compound, symmetry, case, measured, method, calculated energy band gap [eV]
Al₄CuRu, "I422, #97", "(100) face, 6.0 Å thick film", -, vdW-DF-cx, 0.00
O₄SiSn, "Cmmm, #65", "(010) face, 9.6 Å thick film", -, r²SCAN, 2.03
polar orthorhombic hafnium oxide, "Pca2₁, #29", -, HfO2 (phase not stated): band gap 5.9 eV, r²SCAN, 4.79
GeSb2SeTe3, Cm, "sheet, 2 layers", -, rev-vdW-DF2, 0.00
ZrPt2Se3Te3, Cm, -, -, r2SCAN+rVV10, 0.00
Sc2GeHfO7, Cm, "(010) surface, 4.4 Å film", -, PBEsol, 3.38
AlGaIn₄Sb₆, "Pm, #6", -, -, PBEsol, 0.00
LiAg3, I4/mmm, "(100) surface, 8.0 Å film", -, PBEsol, 0.00
cesium hexafluoroantimonate, "R-3, #148", "(11-20) face, 7.6 Å thick film", -, HSE06@PBE, 8.00
wurtzite gallium nitride, "P6₃mc, #186", "(10-10) face, 8.4 Å thick film", "bulk GaN (wurtzite, P63mc): band gap 3.45 eV (298 K)", PBE, 1.50
zinc tin nitride, "P3m1, #156", -, -, LDA, 0.00
zinc-blende CdSe, F-43m, "(110) surface, 10.8 Å film", "bulk CdSe (zincblende, F-43m): band gap 1.7 eV (300 K)", PBE0@PBE, 2.75
ScGa2Al3N6, C2/m, -, -, PBE0, 5.07
C₂PbSi, "P-4m2, #115", -, -, vdW-DF-cx, 0.99
Hf2ZrS4Se2, C2/m, "sheet, 1 layer", -, PBE+D3(BJ), 0.80
LiTiO2, -, "(001) film, about 8 Å thick", -, HSEsol, 0.00